Calculated properties

Na₂Sb₄O₇ in C2/c, tellurium replacing antimony, on the 8f position with (x, y, z) = (0.21, 0.43, 0.28) by r2SCAN with HSE06 band edges -> transition level above valence band (+1/-3) 2.75 eV, transition level below conduction band (+1/-3) 1.29 eV
zircon-type lutetium vanadate, molybdenum replacing vanadium by DD-RSH-CAM (remark: further charges may be stable) -> transition level above valence band (+1/0) 4.66 eV, transition level below conduction band (+1/0) 1.33 eV
Ba₂CaF₆ (barium calcium fluoride) in Immm, yttrium replacing barium by HSE06 -> transition level above valence band (+1/0) 8.01 eV, transition level below conduction band (+1/0) 0.65 eV, transition level above valence band (0/-1) 8.09 eV, transition level below conduction band (0/-1) 0.57 eV, transition level above valence band (-1/-2) 8.40 eV, transition level below conduction band (-1/-2) 0.26 eV
Ga₇BN₈ in Cm, boron vacancy by r2SCAN with HSE06 band edges -> transition level above valence band (-2/-3) 2.11 eV, transition level below conduction band (-2/-3) 1.28 eV
stibnite-type BiSbSe₃, selenium-on-antimony antisite by HSE06 -> transition level above valence band (+1/0) 0.79 eV, transition level below conduction band (+1/0) 0.55 eV, transition level above valence band (0/-1) 0.91 eV, transition level below conduction band (0/-1) 0.43 eV
HfSrSi₃O₉ in P6̄c2, strontium vacancy by DD-RSH-CAM (remark: further charges may be stable) -> transition level above valence band (-1/-2) 2.80 eV, transition level below conduction band (-1/-2) 6.14 eV
wurtzite-stannite Cu2CdGeS4 in Pmn21, Li on Cd's site by r2SCAN with HSE06 band edges -> transition level above valence band (0/-1) 0.09 eV, transition level below conduction band (0/-1) 1.59 eV
galena (PbS) in Fm-3m, interstitial Ta by HSE06 (remark: further charges may be stable) -> transition level above valence band (+2/+1) 0.81 eV, transition level below conduction band (+2/+1) 0.00 eV, transition level above valence band (+1/0) 0.81 eV, transition level below conduction band (+1/0) 0.00 eV
wurtzite gallium monophosphide in P6₃mc, interstitial hydrogen atom by r2SCAN with HSE06 band edges -> transition level above valence band (+1/-1) 1.09 eV, transition level below conduction band (+1/-1) 1.07 eV
Sr2DyNbO6 in P21/c, V on Nb's site by HSE06 (remark: 4f levels left out) -> transition level above valence band (+2/0) 1.17 eV, transition level below conduction band (+2/0) 3.70 eV, transition level above valence band (0/-1) 2.59 eV, transition level below conduction band (0/-1) 2.29 eV, transition level above valence band (-1/-2) 3.62 eV, transition level below conduction band (-1/-2) 1.25 eV
Zn₃Te₂Se in Cc, lithium replacing zinc, Wyckoff site 4a, x = 0, y = 0.08, z = 0 by r2SCAN+rVV10 with HSE06 band edges -> transition level above valence band (0/-1) 0.06 eV, transition level below conduction band (0/-1) 2.17 eV
hexagonal lanthanum sesquioxide in P3̄m1, gold replacing lanthanum by r2SCAN with HSE06 band edges (remark: further charges may be stable) -> transition level above valence band (+3/+2) 0.73 eV, transition level below conduction band (+3/+2) 4.56 eV, transition level above valence band (+2/0) 1.17 eV, transition level below conduction band (+2/0) 4.12 eV, transition level above valence band (0/-2) 2.27 eV, transition level below conduction band (0/-2) 3.02 eV
4H-SiC in P63mc, As on Si's site next to Mg on Si's site by r2SCAN -> transition level above valence band (+1/0) 0.11 eV, transition level above valence band (0/-1) 0.50 eV
NaRhZrO₄ (sodium rhodium zirconium oxide) in Imma, sodium vacancy by r2SCAN with HSE06 band edges (remark: further charges may be stable) -> transition level above valence band (0/-1) 0.47 eV, transition level below conduction band (0/-1) 2.61 eV
SrGe₂P₂ in P4₂mc, sulfur replacing phosphorus by r2SCAN with HSE06 band edges -> transition level above valence band (+1/0) 1.11 eV, transition level below conduction band (+1/0) 0.01 eV
chalcopyrite CdSiAs2 in I-42d, P on Si's site by DD-RSH-CAM (remark: further charges may be stable) -> transition level above valence band (+1/-1) 1.28 eV, transition level below conduction band (+1/-1) 0.23 eV